dehydrated amorphous SiO2 with strained, exposed Si sites and 1.4 free OH/nm², surface O atom (bonded to 2 Si, and to Al of the adsorbate; 1.9 Å below the adsorbate-free surface's top heavy atom) beside reacted AlMe3 (split into C2H6Al (on O) and CH3 (on Si)), at a coverage of 0.69/nm² by r2SCAN+rVV10 (remark: one small patch, and a learned potential made the glass; the surface is metastable, as it has a lower form; other products may be lower) -> length of the shortest oxygen–silicon bond 1.71 Å, length of the longest oxygen–silicon bond 1.72 Å, surface–adsorbate O–Al bond length 2.11 Å